{"compound": "trigonal KLi2LuSb2", "space_group": "P-3m1", "system": "(11-20) face, d_slab = 11.5 Å", "method": "DFT-HSE06", "electron affinity [eV]": 2.62}